1. oxygen on the Au(111)-supported Pd monolayer following 1 L O2 exposure at 400 K: kinetic Monte Carlo on PET-MAD (a learned potential) O coverage 0.31 ML
2. C for Ge in plane 2 (site 5, with 3 Ge and 1 Si as neighbours) at a contact of amorphous Ti0.50(Si,Ge)0.50 on Si0.5Ge0.5, wide sample 9: a tunnelling model on r²SCAN (VASP, relaxed) base-10 logarithm of the contact resistivity in Ω·cm² -8.76